First-principles data

compound; case; theory; remark; energy of the proposed path's top above the adsorbed reactant [eV]
the reaction Si2H6* → 2 SiH3* on Mo(321) precovered with 5.4 Si per nm²; 1.11 nm² cell; optB88-vdW//rev-vdW-DF2; "the same calculation in rev-vdW-DF2 missed its lab check on clean surfaces' barriers; an adsorbate has partly split; it may split as it lands; the barrier may be far too high, as the top wasn't joined to the reactant; no saddle, as the path falls straight to the products; further bonds break past the saddle"; 0.88